DFT results

AgAu3Hg4S4 (space group P-1, #2) by r2SCAN → average volume per atom 25 Å³/atom
TiNb3 (space group Fm-3m, #225), neutral Nb vacancy (next to 4 Nb and 4 Ti), Ti-rich limit, 32-atom supercell by PBEsol (remark: doubtful) → ΔEf 2.4 eV
PbCd2Te3 (space group P1, #1), neutral Pb vacancy (site 2 of 2), cell size N_atoms = 36 by mTASK → computed max. energy gap near EF 1.787 eV, computed ε(lowest unoccupied) − ε(highest occupied) 0.000 eV
KAcSeTe (space group R3m) by SG4 → hole effective mass (harmonic mean over directions) 0.531 mₑ